Computed values

GGA-PBEsol gives calcium diffusion along the Σ5 (210)[001] symmetric tilt grain boundary in fcc rhodium (remark: the same calculation in r2SCAN missed its lab check) a Q along [001] (formation + migration) of 3.02 eV and a Q along [1-20] (formation + migration) of 3.29 eV.
GGA-PBEsol predicts that Nb self-diffusion in bulk bcc Nb (remark: the same calculation in r2SCAN missed its lab check) has a diffusion activation energy Q, including any defect formation of 3.26 eV.
GGA-PBEsol predicts that Mg interface diffusion at the Cu(111) ∥ α-Al<sub>2</sub>O<sub>3</sub>(0001) CSL interface (Al-terminated) (13:4 heterointerface supercell, azimuthal angle 13.9°, misfit strain of -4.2% and -4.2% accommodated in Al<sub>2</sub>O<sub>3</sub>) (remark: the same calculation in r2SCAN missed its lab check; an idealized interface; metastable, as the host can rebuild around the defect; the cell's two interfaces act on each other across the thin layer) has a Q along [-101] (formation + migration) of 1.70 eV, a Q along [1-21] (formation + migration) of 1.70 eV, an activation energy difference relative to bulk diffusion, along the easiest direction of -0.18 eV and an activation energy in the easiest direction minus the bulk value, plus the segregation energy of -2.29 eV.
GGA-PBEsol gives N diffusion along the Σ5 (210)[001] symmetric tilt grain boundary in fcc Au (remark: the same calculation in r2SCAN missed its lab check) a Q along [001] (formation + migration) of 0.45 eV.
RPBE predicts that migration of H along a Σ3 [1-10](111) symmetric tilt grain boundary in fcc-Ir (remark: the same calculation in r2SCAN missed its lab check) has a Q along [1-10] (formation + migration) of 0.29 eV, a Q along [11-2] (formation + migration) of 0.29 eV, an activation energy difference relative to bulk diffusion, along the easiest direction of -0.02 eV and an activation energy in the easiest direction minus the bulk value, plus the segregation energy of -0.03 eV.
RPBE gives lattice diffusion of Ta in Cu (remark: the same calculation in r2SCAN missed its lab check) a diffusion activation energy Q, including any defect formation of 1.76 eV.
r²SCAN predicts that Sn transport along the coincidence interface of Ru(0001) with TiN(111), Ti-terminated (16:13 heterointerface supercell, azimuthal angle 13.9°, misfit strain of 0.3% and 0.3% accommodated in TiN) (remark: this method missed its lab check; an idealized interface) has a Q along [2-1-10] (formation + migration) of 3.78 eV, a Q along [01-10] (formation + migration) of 3.78 eV, an activation energy difference relative to bulk diffusion, along the easiest direction of -1.00 eV and an activation energy in the easiest direction minus the bulk value, plus the segregation energy of -1.77 eV.
r²SCAN gives lattice diffusion of Cu in Al (remark: this method missed its lab check) a diffusion activation energy Q, including any defect formation of 1.39 eV.
GGA-PBEsol predicts that O migration along a Σ3 [1-10](112) symmetric tilt boundary of bcc-Ta (remark: the same calculation in r2SCAN missed its lab check) has a Q along [1-10] (formation + migration) of 1.48 eV, a Q along [11-1] (formation + migration) of 1.46 eV, an activation energy difference relative to bulk diffusion, along the easiest direction of 0.43 eV and an activation energy in the easiest direction minus the bulk value, plus the segregation energy of 0.07 eV.
GGA-PBEsol gives Co diffusion along the coincidence interface of Cu(111) with β-Si3N4(0001) (matched at 9:1 surface cells, rotated by 0°, Si3N4 strained by -0.3% and -0.3%) (remark: the same calculation in r2SCAN missed its lab check; an idealized interface) a Q along [-101] (formation + migration) of 2.42 eV, a Q along [1-21] (formation + migration) of 2.42 eV, an activation energy difference relative to bulk diffusion, along the easiest direction of 0.06 eV and an activation energy in the easiest direction minus the bulk value, plus the segregation energy of -0.39 eV.
r²SCAN predicts that P diffusion along the Σ13 (31-40)[0001] symmetric tilt grain boundary in hcp Ru (remark: this method missed its lab check) has a Q along [0001] (formation + migration) of 2.34 eV, a Q along [5-720] (formation + migration) of 2.72 eV, an activation energy difference relative to bulk diffusion, along the easiest direction of -1.28 eV and an activation energy in the easiest direction minus the bulk value, plus the segregation energy of -3.52 eV.
GGA-PBEsol predicts that C diffusion along the coincidence interface of Mo(110) with N-terminated wurtzite AlN(000-1) (6:5 heterointerface supercell, azimuthal angle 19.5°, misfit strain of 1.4% and -0.6% accommodated in AlN) (remark: the same calculation in r2SCAN missed its lab check; an idealized interface; some host atoms leave their sites in the lowest form) has a Q along [-111] (formation + migration) of 1.89 eV, a Q along [1-12] (formation + migration) of 1.89 eV, an activation energy difference relative to bulk diffusion, along the easiest direction of 0.55 eV and an activation energy in the easiest direction minus the bulk value, plus the segregation energy of -0.50 eV.
RPBE predicts that Cl diffusion along the Σ9 (114)[1-10] symmetric tilt grain boundary in bcc Mo (remark: the same calculation in r2SCAN missed its lab check) has a Q along [1-10] (formation + migration) of 1.23 eV, a Q along [22-1] (formation + migration) of 2.81 eV, an activation energy difference relative to bulk diffusion, along the easiest direction of -1.77 eV and an activation energy in the easiest direction minus the bulk value, plus the segregation energy of -3.99 eV.
RPBE predicts that Sn diffusion along the coincidence interface of Cu(111) with bcc Ta(110) (coincidence lattice with 14:10 surface cells, θ = 10.2°, ε(Ta) = 3.1%, -2.7%) (remark: the same calculation in r2SCAN missed its lab check; an idealized interface; may depend on the cell's width) has a Q along [-101] (formation + migration) of 1.42 eV, a Q along [1-21] (formation + migration) of 1.42 eV, an activation energy difference relative to bulk diffusion, along the easiest direction of -0.04 eV and an activation energy in the easiest direction minus the bulk value, plus the segregation energy of -0.48 eV.
r²SCAN gives Al diffusion along the coincidence interface of Cu(111) with N-terminated wurtzite AlN(000-1) (matched at 13:9 surface cells, rotated by 13.9°, AlN strained by -2.2% and -2.2%) (remark: this method missed its lab check; an idealized interface; the cell's two interfaces act on each other across the thin layer) a Q along [-101] (formation + migration) of 1.04 eV and a Q along [1-21] (formation + migration) of 1.04 eV.
RPBE gives H diffusion along the coincidence interface of Cu(111) with O-terminated α-quartz SiO<sub>2</sub>(0001) (4:1 heterointerface supercell, azimuthal angle 0°, misfit strain of 2.8% and 2.8% accommodated in SiO<sub>2</sub>) (remark: the same calculation in r2SCAN missed its lab check; an idealized interface) a Q along [-101] (formation + migration) of 1.24 eV, a Q along [1-21] (formation + migration) of 1.26 eV, an activation energy difference relative to bulk diffusion, along the easiest direction of 0.93 eV and an activation energy in the easiest direction minus the bulk value, plus the segregation energy of -0.12 eV.
GGA-PBEsol gives In diffusion along the coincidence interface of Cu(111) with N-terminated WC-type TaN(0001) (matched at 4:3 surface cells, rotated by 30°, TaN strained by -0.6% and -0.6%) (remark: the same calculation in r2SCAN missed its lab check; an idealized interface) a Q along [-101] (formation + migration) of 0.99 eV, a Q along [1-21] (formation + migration) of 0.99 eV, an activation energy difference relative to bulk diffusion, along the easiest direction of -0.81 eV and an activation energy in the easiest direction minus the bulk value, plus the segregation energy of -0.82 eV.
RPBE predicts that H diffusion along the coincidence interface of Ir(111) with N-terminated WC-type TaN(0001) (matched at 16:13 surface cells, rotated by 13.9°, TaN strained by 2.7% and 2.7%) (remark: the same calculation in r2SCAN missed its lab check; an idealized interface) has a Q along [-101] (formation + migration) of 1.29 eV, a Q along [1-21] (formation + migration) of 1.29 eV, an activation energy difference relative to bulk diffusion, along the easiest direction of 0.98 eV and an activation energy in the easiest direction minus the bulk value, plus the segregation energy of -0.62 eV.
r²SCAN predicts that C diffusion along the Σ17 (410)[001] symmetric tilt grain boundary in fcc Ag (remark: this method missed its lab check) has a Q along [001] (formation + migration) of 0.35 eV, a Q along [1-40] (formation + migration) of 0.96 eV, an activation energy difference relative to bulk diffusion, along the easiest direction of -0.50 eV and an activation energy in the easiest direction minus the bulk value, plus the segregation energy of -1.13 eV.
RPBE predicts that Ru diffusion along the coincidence interface of Rh(111) with Al-terminated α-Al2O3(0001) (matched at 3:1 surface cells, rotated by 30°, Al2O3 strained by -2.2% and -2.2%) (remark: the same calculation in r2SCAN missed its lab check; an idealized interface; not relaxed in its magnetic state; the cell's two interfaces act on each other across the thin layer) has a Q along [-101] (formation + migration) of 2.90 eV, a Q along [1-21] (formation + migration) of 2.90 eV, an activation energy difference relative to bulk diffusion, along the easiest direction of -0.86 eV and an activation energy in the easiest direction minus the bulk value, plus the segregation energy of -0.96 eV.